According to r²SCAN, a Ga atom (bonded to 4 O; 3.20 Å from the defect) at an O vacancy holding two H (charge 0; as two H on metals; the missing O was bonded to 2 In, 1 Ga and 1 Zn; nearest metals Zn at 2.0 Å, Ga at 2.4 Å, In at 2.5 Å, In at 2.5 Å and Ga at 3.3 Å) in low-density a-InGaZnO$_{4}$ (ρ = 4.75 g/cm³) (remark: not checked against measurements; a learned potential made the glass; with the core hole its sign may differ) has an initial-state Ga 1s core-level binding energy shift relative to the Ga average in the defect-free film of -0.22 eV and a ΔE$_{B}$(Ga 1s, initial state) with respect to the same site in the defect-free cell of 0.02 eV.